Computed values

Formula & Space group & System & Theory & Remark & Highest Γ-point phonon frequency [cm⁻¹] \\
\hline
Al2Rh4FeMg & P4/mmm & - & PBEsol & without LO-TO splitting & 384 \\
Ir3LaB & Pm-3m & - & PET-OMat-S (machine-learned potential) & without LO-TO splitting & 503 \\
Ga4Pd2Sc & R-3m & - & PBEsol & without LO-TO splitting & 263 \\
HfSrGe2O6 & F-43m & - & PBEsol & without LO-TO splitting & 862 \\
GeSiO4 & C222_1 & +1.5% biaxial strain in the (010) plane & PBEsol & without LO-TO splitting & 1099 \\
Cd4PbSe5 & I4/mmm & - & PBEsol & without LO-TO splitting & 169 \\
Pd7CuZr4Mg4 & Cm & - & SevenNet-0 (machine-learned potential) & without LO-TO splitting & 281 \\
NaBiS2 & R3m & - & PBEsol & without LO-TO splitting & 256 \\
PbSn4O9 & C2 & - & MACE-MPA-0 (machine-learned potential) & without LO-TO splitting & 739 \\
H8Ni3P2O12 & P2_1/c & - & PBEsol & without LO-TO splitting & 3037 \\
ZrVCu2Ge4 & P4mm & - & PET-OMat-S (machine-learned potential) & without LO-TO splitting & 253 \\
Ga2Mn5C3 & R-3m & - & MACE-MPA-0 (machine-learned potential) & without LO-TO splitting & 530 \\